compound	space group	method	resistivity × MFP, worst axis [×10⁻¹⁶ Ω m²]
titanium gallium carbide Ti2GaC	#160	r²SCAN	124
intermetallic Sr2Rh4GaSn3	#115	r²SCAN	31.6
TiPdCu	I4mm	r²SCAN	19.5
gold indium germanide Au5In2Ge	#1	r²SCAN	17.1
ScRuSb	P-62m	r²SCAN	89.2
intermetallic Sc6Pt5Sn	#10	r²SCAN	19.8
intermetallic MnPd8Bi2	#71	r²SCAN	30.7
Mg2Ag8Sn	C2/m	r²SCAN	14.2